| compound | case | method | remark | energy relative to the polar orthorhombic Pca2_1 film [meV per formula unit] |
|---|---|---|---|---|
| Pca2₁ ZrO2 | in-plane cell vectors of the polar phase's (111) plane scaled by -3% biaxial strain, own orientation of lowest energy | LDA | not checked against measurements | -0.6 |
| Pca2₁ HfO2 with 6.25% Ti on the cation sites | in-plane cell vectors of the polar phase's (001) plane scaled by -1% biaxial strain, own orientation of lowest energy, one special quasi-random Hf30Ti2O64 cell | HSE06 on r2SCAN+rVV10 geometries | not checked against measurements | 0.0 |
| tetragonal-phase HfO2 with space group P42/nmc | in-plane cell vectors of the polar phase's (011) plane scaled by -1% biaxial strain, own orientation of lowest energy | HSE06 on r2SCAN+rVV10 geometries | the same calculation in r2SCAN+rVV10 missed its lab check; the tetragonal cell is distorted, and is tetragonal only on average | 51.0 |
| orthorhombic antipolar Hf0.5Zr0.5O2 (space group No. 61, Pbca) containing lanthanum on 6.25% of its cation sites and charge-balancing oxygen vacancies on 1.56% of its O sites | in-plane cell vectors of the polar phase's (001) plane scaled by 0% biaxial strain, own orientation of lowest energy, one special quasi-random Hf15Zr15La2O63 cell | HSE06 on r2SCAN+rVV10 geometries | not checked against measurements | -3.0 |
| antipolar orthorhombic (Pbca) ZrO2 with Ce on 6.25% of the cation sites | clamped to the polar phase's (001) plane at +1% biaxial strain, in its own lowest orientation, one quasi-random Zr30Ce2O64 cell | HSE06 on r2SCAN+rVV10 geometries | not checked against measurements | -3.3 |
| P21/c ZrO2 with 6.25% of the cations replaced by Ti | in-plane cell vectors of the polar phase's (111) plane scaled by 0% biaxial strain, own orientation of lowest energy, one special quasi-random Zr30Ti2O64 cell | PBEsol | not checked against measurements; the monoclinic phase is strongly distorted | 21.3 |
| monoclinic (P21/c) Hf0.5Zr0.5O2 with Mg on 3.12% of the cation sites and compensating vacancies on 1.56% of the O sites | clamped to the polar phase's (001) plane at -3% biaxial strain, in its own lowest orientation, one quasi-random Zr16Hf15MgO63 cell | r2SCAN+rVV10 | not checked against measurements | -27.0 |
| P42/nmc-phase Hf0.5Zr0.5O2 whose cation sites are 6.25% Gd and whose O sites are 1.56% vacant, the vacancies compensating the dopant | in-plane cell vectors of the polar phase's (001) plane scaled by 0% biaxial strain, own orientation of lowest energy, one special quasi-random Hf15Zr15Gd2O63 cell | r2SCAN+rVV10 | this method missed its lab check | 27.6 |
| P21/c HfO2 with 3.12% of the cations replaced by Ca, charge-balanced by O vacancies at 1.56% site concentration | in-plane cell vectors of the polar phase's (111) plane scaled by -1% biaxial strain, own orientation of lowest energy, one special quasi-random Hf31CaO63 cell | HSE06 on r2SCAN+rVV10 geometries | not checked against measurements; the monoclinic phase is strongly distorted | 0.3 |
| Ti:Hf0.5Zr0.5O2 in the antipolar Pbca phase, 6.25 cation% Ti | in-plane cell vectors of the polar phase's (111) plane scaled by -1% biaxial strain, own orientation of lowest energy, one special quasi-random Hf15Zr15Ti2O64 cell | r2SCAN | not checked against measurements | -13.9 |
| HfO2, tetragonal, S.G. P42/nmc, 6.25% of cation sites occupied by Si | in-plane cell vectors of the polar phase's (001) plane scaled by -3% biaxial strain, own orientation of lowest energy, one special quasi-random Hf30Si2O64 cell | LDA | the same calculation in r2SCAN+rVV10 missed its lab check; the tetragonal cell is distorted, and is tetragonal only on average | -43.6 |
| tetragonal (P42/nmc) ZrO2 with Ba on 3.12% of the cation sites and compensating vacancies on 1.56% of the O sites | clamped to the polar phase's (001) plane at -2% biaxial strain, in its own lowest orientation, one quasi-random Zr31BaO63 cell | r2SCAN | the same calculation in r2SCAN+rVV10 missed its lab check | 29.0 |
| Pca2₁ Hf0.5Zr0.5O2 with 6.25% Ge on the cation sites | in-plane cell vectors of the polar phase's (111) plane scaled by -2% biaxial strain, own orientation of lowest energy, one special quasi-random Hf15Zr15Ge2O64 cell | r2SCAN | not checked against measurements | 0.0 |
| Hf0.5Zr0.5O2 in the monoclinic P21/c phase | in-plane cell vectors of the polar phase's (111) plane scaled by +1% biaxial strain, own orientation of lowest energy, one special quasi-random Hf16Zr16O64 cell | r2SCAN+rVV10 | not checked against measurements | 22.5 |
| orthorhombic antipolar ZrO2 (space group No. 61, Pbca) containing scandium on 6.25% of its cation sites and charge-balancing oxygen vacancies on 1.56% of its O sites | in-plane cell vectors of the polar phase's (111) plane scaled by 0% biaxial strain, own orientation of lowest energy, one special quasi-random Zr30Sc2O63 cell | r2SCAN+rVV10 | not checked against measurements | -10.1 |
| P42/nmc-phase ZrO2 whose cation sites are 6.25% Y and whose O sites are 1.56% vacant, the vacancies compensating the dopant | in-plane cell vectors of the polar phase's (001) plane scaled by 0% biaxial strain, own orientation of lowest energy, one special quasi-random Zr30Y2O63 cell | LDA | the same calculation in r2SCAN+rVV10 missed its lab check | -4.6 |